Computed values

At the AMSET without the carriers' screening of phonons (r2SCAN's bands fitted to HSE06's, with spin-orbit coupling) level, In2Te2S (space group Imm2) shows a μ_h (AMSET, 600 K) of 14 cm² V⁻¹ s⁻¹, a maximum p-type power factor at 600 K from AMSET of 8.1 μW/(cm K²), an AMSET thermopower at 600 K for 10¹⁹ cm⁻³ hole doping of 352 μV/K, a ZT_max (p-type, T = 600 K, κ_ph assumed) of 0.31, an AMSET-calculated p-type mobility at 600 K along the axis with the second-highest mobility of 9 cm² V⁻¹ s⁻¹ and a polar optical phonon scattering rate of holes in the pure crystal at 600 K of 181.5 per ps.
At the r2SCAN+U level, V₁₀Mg₉O₂₄ (space group P1̄) shows a shear modulus of 75 GPa and a tensile modulus of 196 GPa.
According to r2SCAN meta-GGA, the (210) surface of Rh3CdB (space group Pm-3m) has a surface formation energy of 2.0 J/m^2.
According to r2SCAN meta-GGA, TlPt₂Sb₃ (space group Pm) has an ω_p,mid/ω_p,max (principal values) of 0.87, a solar absorptivity of a planar surface of 41 %, a visible light transmittance of a film 200 nm thick of 0.00 %, a plasmonic figure of merit −ε′/ε″ at 555 nm of 0.05, a R(555 nm) of 57 % and a polarised reflectance contrast ΔR at 555 nm of 10 points.